Computed values

Crystal  Space group  Method  ⟨d_NN⟩ (Ir site, 4-fold coordination) [Å]
monoclinic Hf2IrSi2  C2/m  r2SCAN  2.405
monoclinic IrTa2Ge2  C2/m  r2SCAN  2.449